| Formula | Space group | Functional | Absorption cross section per unit volume of a small sphere in water from 400 to 700 nm [μm²/μm³] | Absorption cross section per unit volume of a small sphere in water from 700 to 1350 nm [μm²/μm³] |
|---|---|---|---|---|
| Sc2CrGa3 | P63/mmc | r²SCAN | 14 | 4.1 |
| Zr6SiTe2 | P-62m | r²SCAN | 16 | 3.7 |
| SrCuBi2 | I4/mmm | r2SCAN+rVV10 | 21 | 6.2 |
| Ga4Au3Ca2Sb | P-4m2 | r²SCAN | 16 | 5.4 |
| URh2Si2 | I4/mmm | r²SCAN | 17 | 3.8 |
| In2PdLa8 | Immm | r²SCAN | 17 | 4.2 |
| Zn4IrRhSi2 | P-6m2 | r²SCAN | 12 | 5.9 |
| Ni3Ga7 | Im-3m | r²SCAN | 9.7 | 4.3 |
| Zn4Au8Y | I4/mmm | r²SCAN | 23 | 2.6 |
| AuPdHf | I4mm | r²SCAN | 8.9 | 7.8 |
| InZn2Pt2RhY3 | Amm2 | r²SCAN | 19 | 6.2 |
| AlNi2Mg3 | Fd-3m | r²SCAN | 15 | 4.8 |
| PtRhSr2Ba6 | Fm-3m | r²SCAN | 33 | 9.3 |
| Ca2AuZnN | P21/m | r²SCAN | 24 | 7.0 |
| Al3Ag2IrZr2Hf | Amm2 | r²SCAN | 16 | 5.4 |
| Pd6La2BAs | R-3m | r²SCAN | 19 | 6.8 |